Calculated properties

Within r²SCAN+rVV10, a neutral vacancy on the Co sublattice (V_Co) in Co-Ni-Al compound Co2NiAl3 (P-3m1) (36-atom cell) is found to have a density of states within about 0.4 eV of the Fermi energy of 0.351 states/eV per atom, a spin polarization around the Fermi energy of 18.04 % and a max. atomic spin moment ms of 0.922 μ_B.

Within LDA, a neutral Ta-on-V antisite in TaNbVN3 (P3m1) (24-atom cell) is found to have a density of states within about 0.4 eV of the Fermi energy of 0.138 states/eV per atom.

Within PBE, a Mo dopant on a Ti site (Mo_Ti) in zirconium titanium nitride (ZrTi2N3) (P-3m1) (1 in 8) is found to have a density of states within about 0.4 eV of the Fermi energy of 0.400 states/eV per atom.

fluorite-type lutetium dihydride was studied in WC, where its density of states within about 0.4 eV of the Fermi energy equals 0.196 states/eV per atom.

Within PBEsol, a neutral Ti vacancy (V_Ti) in alpha-titanium (P6_3/mmc) (36-atom cell) is found to have a density of states within about 0.4 eV of the Fermi energy of 1.279 states/eV per atom.

A neutral Ti-on-As antisite defect (Ti_As) in BaTi2As2O (P4/mmm) (24-atom cell) was studied in PBE, where its density of states within about 0.4 eV of the Fermi energy equals 0.753 states/eV per atom.

An As dopant on a Ge site (As_Ge) (next to 2 Ge and 2 Sn) in tin germanide (SnGe5) (Imm2) (under +1.6% of biaxial strain in the (100) plane ({110} on the underlying cubic axes), 4% As) was studied in PBEsol, where its density of states within about 0.4 eV of the Fermi energy equals 0.133 states/eV per atom.

BaPd2PAs (P4mm) was studied in MS2, where its density of states within about 0.4 eV of the Fermi energy equals 0.335 states/eV per atom.

Within revPBE, ZrTi3Si3Ge (Pm) (under +2.4% of biaxial strain in the (001) plane (on the ordered crystal's own axes)) is found to have a density of states within about 0.4 eV of the Fermi energy of 0.452 states/eV per atom.

Within PBE, a neutral vacancy on the C sublattice (V_C) (site 1 of 3) in ordered Si1.5Ge0.5C (Pmm2) (24-atom cell) is found to have a density of states within about 0.4 eV of the Fermi energy of 0.178 states/eV per atom.

Within SCAN, a neutral O interstitial (O_i) in δ-molybdenum mononitride (P6_3mc) (32-atom cell) is found to have a density of states within about 0.4 eV of the Fermi energy of 0.392 states/eV per atom.

A neutral W-on-Hf antisite defect (W_Hf) in hafnium tungsten nitride (HfWN2) (P-6m2) (36-atom cell) was studied in PBE, where its density of states within about 0.4 eV of the Fermi energy equals 0.253 states/eV per atom.